Simulation summary

With rVV10, we obtain for niobium at the titanium position in 1T-TiS2 (substituted fraction x = 1/9) an average DOS within approximately ±0.4 eV of the Fermi level of 0.368 states/eV per atom.
With r2SCAN+SOC, we obtain for a neutral gallium self-interstitial in monoclinic Ga6NAs4Sb (#8) (calculated in a cell of 36 atoms) an average DOS within approximately ±0.4 eV of the Fermi level of 0.131 states/eV per atom.